Computed values

K2CuSb [No. 63] by HSEsol => net magnetization 0.00 μB/atom
LaRh2Te2 [No. 139] by r2SCAN => computed bandgap 0.00 eV
CuVF6 [No. 2] by r2SCAN => net magnetization 0.00 μB/atom
CoCrO4 (cobaltous chromate) [No. 82] by r²SCAN+U => maximum local magnetic moment 2.46 μB, volume magnetization μ0M 0.00 T, ferromagnetic stabilization energy relative to the lowest competing magnetic order -8.6 meV per magnetic atom
Ba2CaGa6 [No. 191] by r2SCAN => V/N 26.6 Å3/atom
Cs2SnCl4 [No. 139] by HSEsol => enthalpy of formation -1.69 eV per atom
KAlH4 [P42/nmc] by HSE06 => net magnetization 0.00 μB/atom
MgMn5As4 [No. 8] by r2SCAN => enthalpy of formation -0.44 eV per atom
nickeline (NiAs) [P63/mmc] by r2SCAN => density 7.87 g/cm³, energy relative to the most stable decomposition products 8 meV atom⁻¹, cohesive energy per atom 4.05 eV per atom, density of states at the Fermi energy 0.46 per eV per atom [expt.: density = 7.77 g/cm³ (niccolite, hexagonal)]
Ba2LuUO6 [Fm-3m] by PBE => enthalpy of formation -3.23 eV per atom
Li3Ni8Si4O20 [No. 2] by r²SCAN+U (remark: the magnetic order is undecided) => maximum local magnetic moment 1.68 μB, volume magnetization μ0M 0.40 T, magnitude of the spin polarization at the Fermi level 100 %, ferromagnetic stabilization energy relative to the lowest competing magnetic order 3 meV per magnetic atom
NiAs-type cobalt monoantimonide [No. 194] by r2SCAN => shear modulus G 77 GPa, Young modulus 196 GPa